Computed values

Sc3ZrAu4 (Im-3m), element: Au
functional: r²SCAN
average screening-induced shift of the gold 4f7/2 level: -0.15 eV